DFT results

crystal & space group & case & theory & remark & isotropic hyperfine coupling constant of ⁶⁷Zn [MHz] & axial component (A∥ − A_iso)/2 of the ⁶⁷Zn hyperfine tensor [MHz] \\
\hline
IGZO & P2/m, monoclinic & F interstitial, Ga and Zn ordered in rows, charge 0, spin 1/2, about Cs symmetry, nucleus: Zn with 4 O at 1.96 to 1.99 Å, 3.53 Å from the atom with the most spin, mean of 2 alike & r²SCAN on HSE06 geometries & the isotropic part lacks core polarization & -9.95 & 1.08 \\